DFT results

We ran ωB97X-D3(BJ) on gaseous nPr⁻ (singlet, anion of: propyl radical) (remark: the ion is at best metastable) and found that its shortest C-C bond length is 1.518 Å, its longest C-C bond length is 1.550 Å, its shortest C-H bond length is 1.096 Å and its longest C-H bond length is 1.106 Å. When adsorbed H atom on Ru(10-15) is calculated with rev-vdW-DF2, the shortest bond from adsorbate H to surface Ru is 1.82 Å.